SrMgO2 (R-3m) was studied in PBEsol, where its lowest optical phonon at the zone centre (negative if imaginary) equals 153.3 cm⁻¹.